Computed values

- clean InP(110) slab, surface In atom (bonded to 3 P, and to N of the adsorbate; 0.4 Å below the adsorbate-free surface's top heavy atom) beside intact adsorbed pyridine, surface concentration Γ = 0.68 nm⁻²: PBEsol ΔSCF on r2SCAN+rVV10 geometries (remark: its lab check passed, but had no case like this; its calibration, in a metal, may not carry over) E<sub>B</sub>(In 3d5/2) (adsorbate-free surface E<sub>vac</sub> = 0, calibrated to one experimental line) 449.14 eV